Calculated properties

formula  symmetry  case  theory  result  experimental value
monoclinic MoReS3Se  Pm, No. 6  -  DFT-LDA  N(E) within ~0.2 eV of E_F 0.521 states/eV per atom  -
BaGa2As2  P21/c  (010) surface, 20.2 Å film  PBE0@PBE  calculated energy gap 1.8 eV  -
triclinic silicon dioxide  P1, No. 1  -  GLLB-SC  calculated widest band gap in the vicinity of the Fermi level 10.30 eV; calculated energy gap between occupied and unoccupied states 10.30 eV  SiO2 (α-quartz, P3121): band gap 8.9 eV
HfNI  R-3m  -  PBE+D3(BJ)  harmonic average of the effective mass of holes over crystal directions 0.538 m0  -
tetragonal LiCuS  P42/mmc, No. 131  (101)-oriented surface, slab thickness = 6.4 Å  DFT (PBEsol)  E_vac − E_CBM 2.7 eV  -
cubic ZrNi5  F-43m, No. 216  neutral nickel vacancy (6-fold site), 24-atom host supercell  r2SCAN meta-GGA  net spin magnetic moment per cell 5.901 μ_B; maximum local spin moment 0.629 μ_B  -
anti-rutile dititanium nitride  -  (100)-oriented surface, slab thickness = 7.4 Å  DFT (PBE)  N(E) within ~0.2 eV of E_F 1.202 states/eV per atom  -
monoclinic Fe2CoNiB4  Pm, No. 6  aluminum dopant on a boron site (next to 2 B, 2 Co, 3 Fe and 2 Ni), doped with 25% aluminum  DFT-LDA  lattice parameter along the a axis 4.254 Å; b-axis lattice constant 2.750 Å; c 5.934 Å; average nearest-neighbor distance at the 9-coordinate dopant site 2.342 Å; change in cell volume per atom 16.04 %  -
rhombohedral B2NP  R3m, No. 160  (11-20)-oriented surface, slab thickness = 8.6 Å  DFT-LDA  specific surface energy 0.8 J/m²  -
niobium metal  -  (001) film, approximately 10 Å thick, with Ti on the outermost Nb sites  DFT (PBEsol)  mean nearest-neighbour (NN) spacing 2.764 Å; distance between the outermost atomic planes 7.828 Å; distance from a substituent to the closest unsubstituted atom of the slab 2.737 Å  -
hexagonal titanium mononitride  P-6m2, No. 187  (11-20)-oriented surface, slab thickness = 8.6 Å  DFT (PBEsol)  mean nearest-neighbour (NN) spacing 2.029 Å; film thickness t from the outermost nuclear positions 6.891 Å; separation of the closest pair of atoms 1.913 Å  -
rhombohedral InBP2  R3m, No. 160  (11-20)-oriented surface, slab thickness = 7.4 Å  PET-MAD-S 1.6 (machine-learned potential)  specific surface energy 0.3 J/m²  -